Task: estimate the transition-state theory on rev-vdW-DF2//r2SCAN+rVV10 result for MoO2Cl2 adsorbed on a full inhibitor layer of isopropanol (bound by iPrOH + OH* → C3H7O* + H2O; 3.6 per nm²), less one molecule per cell, on a-Al2O3 with a surface OH coverage of 7.2 per nm² (1.11 nm² surface unit cell) (remark: not checked against measurements; one patch of a glass that a learned potential made; the slab has a lower form; with estimated vibrations).
Answer: Arrhenius E_a for molecular desorption at 400 °C 1.02 eV, log10 of the rate coefficient for molecular desorption in s⁻¹ at 250 °C 8.1, log10 of the rate coefficient for molecular desorption in s⁻¹ at 400 °C 10.3 and log10 of the rate coefficient for molecular desorption in s⁻¹ at 550 °C 11.7

Task: estimate the transition-state theory on ωB97M-V//r2SCAN+rVV10 result for BCl3 adsorbed on dehydrated a-SiO2 (1.4 free OH nm⁻², strained and exposed Si) (1.45 nm² surface unit cell) (remark: not checked against measurements; one patch of a glass that a learned potential made; the slab has a lower form).
Answer: Arrhenius E_a for molecular desorption at 250 °C 0.56 eV, log10 of the rate coefficient for molecular desorption in s⁻¹ at 150 °C 10.1, log10 of the rate coefficient for molecular desorption in s⁻¹ at 250 °C 11.4, log10 of the rate coefficient for molecular desorption in s⁻¹ at 350 °C 12.2 and log10 of the rate coefficient for molecular desorption in s⁻¹ at 450 °C 12.8

Task: estimate the transition-state theory on optB88-vdW//r2SCAN+rVV10 result for (cyclopentadienyl)tris(dimethylamido)hafnium adsorbed on a full inhibitor layer of bis(dimethylamino)dimethylsilane (bound by SiMe2(NMe2)2 → SiC6H17N2* + ½ H2; 1.9 per nm²) on bare (0001) face of ruthenium (1.57 nm² surface unit cell) (remark: not checked against measurements; with estimated vibrations).
Answer: Arrhenius E_a for molecular desorption at 250 °C 0.84 eV, log10 of the rate coefficient for molecular desorption in s⁻¹ at 150 °C 9.0, log10 of the rate coefficient for molecular desorption in s⁻¹ at 250 °C 11.0 and log10 of the rate coefficient for molecular desorption in s⁻¹ at 350 °C 12.3

Q: What does transition-state theory on HSE06-D3(BJ)//r2SCAN+rVV10 give for H2O adsorbed on a full inhibitor layer of butylamine (bound by BuNH2 + OH* → C4H10N* + H2O; 4.2 per nm²) on a-HfO2 with a surface OH coverage of 6.7 per nm² (1.19 nm² surface unit cell) (remark: r2SCAN+rVV10 missed its lab check on layers' densities and losses; one patch of a glass that a learned potential made)?
A: The Arrhenius E_a for molecular desorption at 250 °C is 0.73 eV, the log10 of the rate coefficient for molecular desorption in s⁻¹ at 150 °C is 8.2, the log10 of the rate coefficient for molecular desorption in s⁻¹ at 250 °C is 9.9, the log10 of the rate coefficient for molecular desorption in s⁻¹ at 350 °C is 11.0 and the log10 of the rate coefficient for molecular desorption in s⁻¹ at 450 °C is 11.8.

Task: estimate the transition-state theory on rev-vdW-DF2//r2SCAN+rVV10 result for MoCl5 adsorbed on TiN(111) capped with a complete NH layer in place of the next N layer (0.93 nm² surface unit cell) (remark: not checked against measurements; crowded by its periodic images; the adsorbed molecule is an ion).
Answer: Arrhenius E_a for molecular desorption at 250 °C 1.77 eV, log10 of the rate coefficient for molecular desorption in s⁻¹ at 150 °C -4.3, log10 of the rate coefficient for molecular desorption in s⁻¹ at 250 °C -0.2, log10 of the rate coefficient for molecular desorption in s⁻¹ at 350 °C 2.5 and log10 of the rate coefficient for molecular desorption in s⁻¹ at 450 °C 4.4

Q: What does transition-state theory on optB88-vdW//r2SCAN+rVV10 give for bis(ethylcyclopentadienyl)ruthenium adsorbed on a full inhibitor layer of butanethiol (bound by BuSH + OH* → C4H9S* + H2O; 3.0 per nm²), less one molecule per cell, on hydroxylated m-ZrO2(-111) slab carrying 4.5 bridging OH per nm² (1.33 nm² surface unit cell) (remark: not checked against measurements; with estimated vibrations)?
A: The Arrhenius E_a for molecular desorption at 250 °C is 1.23 eV, the log10 of the rate coefficient for molecular desorption in s⁻¹ at 150 °C is 3.6, the log10 of the rate coefficient for molecular desorption in s⁻¹ at 250 °C is 6.4 and the log10 of the rate coefficient for molecular desorption in s⁻¹ at 350 °C is 8.3.

Task: estimate the transition-state theory on rev-vdW-DF2//r2SCAN+rVV10 result for (cyclopentadienyl)tris(dimethylamido)hafnium adsorbed on a full inhibitor layer of benzotriazole (bound by benzotriazole + NH2* → C6H4N3* + NH3; 3.4 per nm²), less one molecule per cell, on amorphous Si3N4, surface groups: 4.3 NH2/nm² + 4.3 NH/nm² (1.16 nm² surface unit cell) (remark: not checked against measurements; one patch of a glass that a learned potential made; the slab has a lower form; with estimated vibrations).
Answer: Arrhenius E_a for molecular desorption at 250 °C 0.70 eV, log10 of the rate coefficient for molecular desorption in s⁻¹ at 150 °C 10.8 and log10 of the rate coefficient for molecular desorption in s⁻¹ at 250 °C 12.4

Q: What does transition-state theory on HSE06-D3(BJ)//r2SCAN+rVV10 give for pentakis(dimethylamido)tantalum adsorbed on native copper oxide modeled as Cu2O(100) with 5.6 bridging OH nm⁻² (1.43 nm² surface unit cell) (remark: not checked against measurements)?
A: The Arrhenius E_a for molecular desorption at 250 °C is 1.23 eV, the log10 of the rate coefficient for molecular desorption in s⁻¹ at 150 °C is 4.2, the log10 of the rate coefficient for molecular desorption in s⁻¹ at 250 °C is 7.0, the log10 of the rate coefficient for molecular desorption in s⁻¹ at 350 °C is 8.9 and the log10 of the rate coefficient for molecular desorption in s⁻¹ at 450 °C is 10.2.

Q: What does transition-state theory on r2SCAN+rVV10 give for Mo(C6H6)2 adsorbed on a full inhibitor layer of bis(dimethylamino)dimethylsilane (bound by SiMe2(NMe2)2 → SiC4H12N* + C2H6N*; 1.3 per nm²) on bare (110) face of tungsten (1.48 nm² surface unit cell) (remark: not checked against measurements; a structure isn't fully relaxed; with estimated vibrations)?
A: The Arrhenius E_a for molecular desorption at 250 °C is 0.52 eV, the log10 of the desorption prefactor of the molecularly adsorbed species in s⁻¹ at 250 °C is 16.4, the log10 of the rate coefficient for molecular desorption in s⁻¹ at 150 °C is 10.2, the log10 of the rate coefficient for molecular desorption in s⁻¹ at 250 °C is 11.4 and the log10 of the rate coefficient for molecular desorption in s⁻¹ at 350 °C is 12.2.

Task: estimate the transition-state theory on r2SCAN+rVV10 result for (cyclopentadienyl)tris(dimethylamido)hafnium adsorbed on a full inhibitor layer of methanethiol (bound by MeSH → CH3S* + ½ H2; 6.1 per nm²) on bare (111) face of copper (1.48 nm² surface unit cell) (remark: not checked against measurements; with estimated vibrations).
Answer: Arrhenius E_a for molecular desorption at 250 °C 0.64 eV, log10 of the desorption prefactor of the molecularly adsorbed species in s⁻¹ at 250 °C 19.1, log10 of the rate coefficient for molecular desorption in s⁻¹ at 150 °C 11.5 and log10 of the rate coefficient for molecular desorption in s⁻¹ at 250 °C 13.0

Task: estimate the transition-state theory on r2SCAN+rVV10 result for bis(cyclopentadienyl)dihydridomolybdenum adsorbed on bare Mo(110) (1.12 nm² cell) (remark: the adsorbed molecule has a nearly broken bond).
Answer: Arrhenius E_a for molecular desorption at 250 °C 3.70 eV, log10 of the desorption prefactor of the molecularly adsorbed species in s⁻¹ at 250 °C 18.3, log10 of the rate coefficient for molecular desorption in s⁻¹ at 150 °C -25.8, log10 of the rate coefficient for molecular desorption in s⁻¹ at 250 °C -17.3, log10 of the rate coefficient for molecular desorption in s⁻¹ at 350 °C -11.6 and log10 of the rate coefficient for molecular desorption in s⁻¹ at 450 °C -7.6

Task: estimate the transition-state theory on r2SCAN+rVV10 result for tricarbonyl(cycloheptatriene)molybdenum adsorbed on amorphous TiO2 with 4.1 OH per nm² (1.46 nm² cell) (remark: not checked against measurements; one patch of a glass that a learned potential made).
Answer: Arrhenius E_a for molecular desorption at 250 °C 0.98 eV, log10 of the desorption prefactor of the molecularly adsorbed species in s⁻¹ at 250 °C 18.4, log10 of the rate coefficient for molecular desorption in s⁻¹ at 150 °C 6.6, log10 of the rate coefficient for molecular desorption in s⁻¹ at 250 °C 8.9, log10 of the rate coefficient for molecular desorption in s⁻¹ at 350 °C 10.4 and log10 of the rate coefficient for molecular desorption in s⁻¹ at 450 °C 11.5

Task: estimate the transition-state theory on r2SCAN+rVV10 result for H2 adsorbed on unpassivated (010)-oriented NiSi (Pnma axes, with b the smallest lattice constant) (1.13 nm² surface unit cell) (remark: not checked against measurements; the slab has a lower form).
Answer: Arrhenius E_a for molecular desorption at 250 °C 0.24 eV, log10 of the desorption prefactor of the molecularly adsorbed species in s⁻¹ at 250 °C 14.9, log10 of the rate coefficient for molecular desorption in s⁻¹ at 150 °C 12.1, log10 of the rate coefficient for molecular desorption in s⁻¹ at 250 °C 12.7 and log10 of the rate coefficient for molecular desorption in s⁻¹ at 350 °C 13.0

Q: What does transition-state theory on rev-vdW-DF2//r2SCAN+rVV10 give for MoO2Cl2 adsorbed on a full inhibitor layer of acetic acid (bound by AcOH → C2H3O2* + ½ H2; 6.8 per nm²), less one molecule per cell, on bare (0001) face of cobalt (1.47 nm² surface unit cell) (remark: not checked against measurements; the inhibitors move aside, over an unknown barrier; with estimated vibrations)?
A: The Arrhenius E_a for molecular desorption at 400 °C is 1.11 eV, the log10 of the rate coefficient for molecular desorption in s⁻¹ at 250 °C is 6.5, the log10 of the rate coefficient for molecular desorption in s⁻¹ at 400 °C is 8.9 and the log10 of the rate coefficient for molecular desorption in s⁻¹ at 550 °C is 10.4.